First-principles data

Crystal; Method; d_min(adatom–Cu) at the saddle point of the lowest-energy hopping path [Å]; Adatom z coordinate at the saddle point of the easiest hop, with the clean surface's topmost atom at z = 0 [Å]; Bader charge at the saddle point for the most favorable hop [e]; abs(μ_spin) on the adatom (Hirshfeld, easiest-hop saddle) [Bohr magnetons]
single Cl adatom on the Cu(100) surface; r²SCAN+rVV10; 2.27; 1.96; -0.57; 0.00